DFT results

Within linear response in PBEsol, with spin-orbit coupling, hexagonal Tc2OsC (space group P-6m2, No. 187) is found to have a λ with SOC of 0.38.